## Dy3NiGaS7 (P63)
DFT-r2SCAN results
atomic volume: 20 Å^3/atom

## Sc₂Hf₃Zn₂ (#160)
DFT-r2SCAN results
atomic volume: 20 Å^3/atom

## BaReO₄ (#88)
DFT-r2SCAN results
atomic volume: 17 Å^3/atom

## Np2Tc3Si4 (P21/c)
DFT-r2SCAN results
atomic volume: 17 Å^3/atom

## Sc2AuSi2 (C2/m)
DFT-r2SCAN results
atomic volume: 18 Å^3/atom

## MnPd₆Ag₅ (#65)
DFT-r2SCAN results
atomic volume: 16 Å^3/atom

## Ti2MoFe (Pmma)
DFT-r2SCAN results
atomic volume: 15 Å^3/atom

## CsMnCl₄ (#12)
r2SCAN+U+rVV10 results
atomic volume: 30 Å^3/atom